First-principles data

At the r²SCAN level, Y2RuPt3Ge4 (space group P-4m2) shows a L* of 77, an a* of 2, a color parameter b* of 8 and a chroma (C*_ab) of 8.
At the r2SCAN+rVV10 level, C12H12I3N2Sb (space group P-1) shows a single-crystal elastic constant C24 of -1.5 GPa, a single-crystal elastic constant C25 of 0.1 GPa, a single-crystal elastic constant C26 of 17.7 GPa, a single-crystal elastic constant C34 of 1.0 GPa, a single-crystal elastic constant C35 of -0.6 GPa and a single-crystal elastic constant C36 of 0.7 GPa.
According to r²SCAN, Mg6RhPt2 (space group P-3m1) has an electric field gradient (EFG) V_zz at rhodium nuclei of 2.07 ×10²¹ V/m² and a Rh-site field-gradient asymmetry parameter of 0.00.
At the r²SCAN level, YAu6In (space group Pmm2) shows an ε_2 at 0.5 eV excluding the intraband (Drude) term of 63, an ε_2 at 0.75 eV excluding the intraband (Drude) term of 67, an ε_2 at 1 eV excluding the intraband (Drude) term of 51, an ε_2 at 1.25 eV excluding the intraband (Drude) term of 39, an ε_2 at 1.5 eV excluding the intraband (Drude) term of 31 and an ε_2 at 2 eV excluding the intraband (Drude) term of 17.